Calculated properties

CHCHCHCHCH* dissociation to CHCHCHCHC* + H* at the (0001) surface of ruthenium by harmonic transition-state theory on RPBE//rev-vdW-DF2 → log10 kf(200 °C) in s⁻¹ 12.3, log10 kf(300 °C) in s⁻¹ 12.5, log10 kf(400 °C) in s⁻¹ 12.6, common logarithm of the rate constant of the back reaction in s⁻¹ per site, at 300 °C and unit coverages 7.8
dissociation of adsorbed H2O into adsorbed OH and H on Br-precovered Mo(110) (6.2 Br atoms per nm²), 1.12 nm² cell by harmonic transition-state theory on rev-vdW-DF2 (remark: this method missed its lab check on clean surfaces' barriers) → log10 kf(200 °C) in s⁻¹ 8.1, log10 kf(300 °C) in s⁻¹ 8.9, log10 kf(400 °C) in s⁻¹ 9.5, common logarithm of the rate constant of the back reaction in s⁻¹ per site, at 300 °C and unit coverages -1.0